Calculated properties

Formula, Symmetry, Case, Functional, Computed E_g [eV]
Y4Te3SeS3, No. 5, -, LDA, 1.4
Li4AgCl5, No. 160, -, PBE0-1/3, 5.7
BaYF5, No. 123, -2.25% biaxial strain parallel to (001), HISS, 9.6
3R-MoS2, -, +2% axial strain in the [0001] direction, DSH, 1.6